DFT results

When gaseous SnMe3(iPr) (name: isopropyltrimethyltin) is calculated with r²SCAN-D4//ωB97X-D3(BJ) (remark: not checked against measurements), the ionisation energy (vertical) is 8.41 eV and the adiabatic IP is 7.51 eV.

We ran B2GP-PLYP-D3(BJ)//ωB97X-D3(BJ) on gaseous AsH2(OiPr) (name: isopropoxyarsine) (remark: not checked against measurements) and found that its ionisation energy (vertical) is 10.08 eV.

When gaseous PH2(NEtMe) (name: (ethylmethylamino)phosphine) is calculated with CCSD(T)//ωB97X-D3(BJ) (remark: not checked against measurements), the ionisation energy (vertical) is 8.61 eV and the adiabatic IP is 7.79 eV.

When gaseous PbF (name: lead monofluoride) is calculated with PBE0-D3(BJ)//ωB97X-D3(BJ) (remark: not checked against measurements), the ionisation energy (vertical) is 7.63 eV, the adiabatic IP is 7.56 eV, the vertical first electron affinity is 0.92 eV, the adiabatic electron affinity is 1.01 eV and the VDE (anion) is 1.06 eV.

We ran B2GP-PLYP-D3(BJ)//ωB97X-D3(BJ) on gaseous ZnMe(StBu) (name: (tert-butanethiolato)(methyl)zinc) (remark: not checked against measurements) and found that its ionisation energy (vertical) is 8.40 eV, its adiabatic IP is 8.23 eV, its adiabatic electron affinity is -0.03 eV and its VDE (anion) is 0.87 eV.

We ran ωB97M-V//ωB97X-D3(BJ) on gaseous APTES (name: (3-aminopropyl)triethoxysilane) and found that its ionisation energy (vertical) is 8.86 eV and its adiabatic IP is 7.87 eV.

When gaseous Pb(OH)3 (name: trihydroxolead) is calculated with CCSD(T)//ωB97X-D3(BJ) (remark: not checked against measurements), the ionisation energy (vertical) is 9.35 eV, the adiabatic IP is 8.61 eV, the vertical first electron affinity is 3.11 eV, the adiabatic electron affinity is 3.77 eV and the VDE (anion) is 4.21 eV.

When gaseous Te(OH)(OiPr) (name: hydroxo(isopropoxo)tellurium) is calculated with r²SCAN-D4//ωB97X-D3(BJ) (remark: not checked against measurements), the ionisation energy (vertical) is 8.07 eV, the adiabatic IP is 7.72 eV, the adiabatic electron affinity is 1.27 eV and the VDE (anion) is 2.55 eV.

When gaseous WSCl2 (name: dichlorosulfidotungsten) is calculated with B2GP-PLYP-D3(BJ)//ωB97X-D3(BJ) (remark: not checked against measurements; a ground state's spin is unsure; spin-contaminated), the ionisation energy (vertical) is 8.44 eV.

We ran B2GP-PLYP-D3(BJ)//ωB97X-D3(BJ) on gaseous Pt(OAc)2 (name: bis(acetato)platinum) (remark: not checked against measurements) and found that its ionisation energy (vertical) is 8.97 eV, its adiabatic IP is 8.80 eV, its adiabatic electron affinity is 1.44 eV and its VDE (anion) is 3.61 eV.

When gaseous GeMe2(OH)2 (name: dihydroxydimethylgermane) is calculated with PBE0-D3(BJ)//ωB97X-D3(BJ) (remark: not checked against measurements), the ionisation energy (vertical) is 10.13 eV and the adiabatic IP is 9.39 eV.

We ran ωB97M-V//ωB97X-D3(BJ) on gaseous SbO2(OH) (name: hydroxodioxoantimony) (remark: not checked against measurements) and found that its ionisation energy (vertical) is 11.35 eV, its adiabatic IP is 10.85 eV, its vertical first electron affinity is 1.63 eV and its adiabatic electron affinity is 3.04 eV.

When gaseous TaCl4I (name: tetrachloroiodotantalum) is calculated with B2GP-PLYP-D3(BJ)//ωB97X-D3(BJ) (remark: not checked against measurements), the ionisation energy (vertical) is 9.83 eV, the adiabatic IP is 9.15 eV and the adiabatic electron affinity is 2.57 eV.

We ran CCSD(T)//ωB97X-D3(BJ) on gaseous Si(OH)3(OMe) (name: trihydroxy(methoxy)silane) (remark: not checked against measurements) and found that its ionisation energy (vertical) is 11.14 eV and its adiabatic IP is 10.12 eV.

We ran B2GP-PLYP-D3(BJ)//ωB97X-D3(BJ) on gaseous SnMe2Br (name: bromodimethyltin) (remark: not checked against measurements) and found that its ionisation energy (vertical) is 7.77 eV, its adiabatic IP is 6.88 eV, its vertical first electron affinity is 1.65 eV, its adiabatic electron affinity is 2.37 eV and its VDE (anion) is 2.79 eV.

We ran PBE0-D3(BJ)//ωB97X-D3(BJ) on gaseous InMeF (name: fluoro(methyl)indium) (remark: not checked against measurements) and found that its ionisation energy (vertical) is 8.21 eV, its adiabatic IP is 7.18 eV, its vertical first electron affinity is 1.49 eV, its adiabatic electron affinity is 1.81 eV and its VDE (anion) is 1.97 eV.

We ran ωB97M-V//ωB97X-D3(BJ) on gaseous MoO(NMe2) (name: (dimethylamido)oxomolybdenum) (remark: not checked against measurements) and found that its ionisation energy (vertical) is 7.22 eV, its adiabatic IP is 7.11 eV, its vertical first electron affinity is 0.76 eV, its adiabatic electron affinity is 0.85 eV and its VDE (anion) is 0.87 eV.

When gaseous InMe3(CO) (name: carbonyltrimethylindium) is calculated with B2GP-PLYP-D3(BJ)//ωB97X-D3(BJ) (remark: not checked against measurements), the ionisation energy (vertical) is 8.77 eV, the adiabatic IP is 7.78 eV, the adiabatic electron affinity is 0.37 eV and the VDE (anion) is 1.23 eV.

When gaseous MoO2Cl(OEt) (name: chloro(ethoxo)dioxomolybdenum) is calculated with ωB97M-V//ωB97X-D3(BJ) (remark: not checked against measurements), the ionisation energy (vertical) is 11.29 eV, the vertical first electron affinity is 1.11 eV and the adiabatic electron affinity is 2.08 eV.

We ran PBE0-D3(BJ)//ωB97X-D3(BJ) on gaseous YCl2(OiPr) (name: dichloro(isopropoxo)yttrium) (remark: not checked against measurements) and found that its ionisation energy (vertical) is 9.86 eV, its adiabatic IP is 9.22 eV, its vertical first electron affinity is 0.99 eV, its adiabatic electron affinity is 1.13 eV and its VDE (anion) is 1.33 eV.

We ran PBE0-D3(BJ)//ωB97X-D3(BJ) on gaseous Mo(NtBu)Me (name: (tert-butylimido)(methyl)molybdenum) (remark: not checked against measurements) and found that its ionisation energy (vertical) is 7.24 eV, its adiabatic IP is 6.32 eV, its vertical first electron affinity is 0.58 eV, its adiabatic electron affinity is 0.65 eV and its VDE (anion) is 0.65 eV.

When gaseous InMe2 (name: dimethylindium) is calculated with r²SCAN-D4//ωB97X-D3(BJ) (remark: not checked against measurements), the ionisation energy (vertical) is 6.87 eV, the adiabatic IP is 5.90 eV, the vertical first electron affinity is 0.71 eV, the adiabatic electron affinity is 1.17 eV and the VDE (anion) is 1.35 eV.

We ran r²SCAN-D4//ωB97X-D3(BJ) on gaseous Rh(NO) (name: nitrosylrhodium) (remark: not checked against measurements; the double hybrid and the other functionals disagree) and found that its ionisation energy (vertical) is 8.18 eV.

When gaseous ZrMe2 (name: dimethylzirconium) is calculated with CCSD(T)//ωB97X-D3(BJ) (remark: not checked against measurements; a ground state's spin is unsure), the ionisation energy (vertical) is 6.34 eV, the adiabatic IP is 6.17 eV, the vertical first electron affinity is 0.78 eV and the adiabatic electron affinity is 0.89 eV.

We ran r²SCAN-D4//ωB97X-D3(BJ) on gaseous TaF5(NMe3) (name: pentafluoro(trimethylamine)tantalum) (remark: not checked against measurements) and found that its ionisation energy (vertical) is 10.89 eV, its adiabatic ionisation potential (AIP) for forming the cation as weakly bound fragments is 8.55 eV, its adiabatic electron affinity is 0.22 eV and its VDE (anion) is 0.93 eV.

We ran ωB97M-V//ωB97X-D3(BJ) on gaseous SiCl2(NHMe2) (name: dichloro(dimethylamine)silicon) (remark: not checked against measurements) and found that its ionisation energy (vertical) is 8.35 eV, its adiabatic IP is 7.57 eV, its adiabatic EA (anion relaxes to weakly associated fragments) is 0.24 eV and its VDE (anion optimizes to a loose complex of fragments) is 2.46 eV.

When gaseous Fe(acac)2 (name: bis(acetylacetonato)iron) is calculated with PBE0-D3(BJ)//ωB97X-D3(BJ) (remark: not checked against measurements), the ionisation energy (vertical) is 7.02 eV, the adiabatic IP is 6.64 eV and the adiabatic electron affinity is 0.16 eV.

We ran PBE0-D3(BJ)//ωB97X-D3(BJ) on gaseous GaF2Cl (name: chlorodifluorogallium) and found that its ionisation energy (vertical) is 12.76 eV.

We ran r²SCAN-D4//ωB97X-D3(BJ) on gaseous SnCl3(OtBu) (name: (tert-butoxo)trichlorotin) (remark: not checked against measurements) and found that its ionisation energy (vertical) is 9.90 eV, its vertical first electron affinity is 0.91 eV, its adiabatic electron affinity is 2.26 eV and its VDE (anion) is 3.37 eV.

We ran r²SCAN-D4//ωB97X-D3(BJ) on gaseous MoOBr2 (name: dibromooxomolybdenum) (remark: not checked against measurements) and found that its ionisation energy (vertical) is 8.91 eV, its adiabatic IP is 8.72 eV, its vertical first electron affinity is 1.86 eV, its adiabatic electron affinity is 1.97 eV and its VDE (anion) is 2.01 eV.

When gaseous RhBr (name: rhodium monobromide) is calculated with ωB97M-V//ωB97X-D3(BJ) (remark: not checked against measurements; includes a large, rough spin-orbit shift), the ionisation energy (vertical) is 8.80 eV and the adiabatic IP is 8.78 eV.

When gaseous FeO(OH)2 (name: dihydroxooxoiron) is calculated with r²SCAN-D4//ωB97X-D3(BJ) (remark: not checked against measurements), the ionisation energy (vertical) is 9.99 eV, the vertical first electron affinity is 1.91 eV and the VDE (anion) is 2.89 eV.